Task: estimate the r2SCAN+rVV10 result for a single Ni adatom on Ir(111) under 3% of biaxial tension.
Answer: distance to the nearest Ir atom (at its lowest site) 2.38 Å, height above the clean surface's outermost atom (at its lowest site) 1.60 Å, Bader charge (at its lowest site) 0.31 e, magnitude of its Hirshfeld spin moment (at its lowest site) 0.99 μB and energy in the hcp hollow less that in the fcc hollow -0.168 eV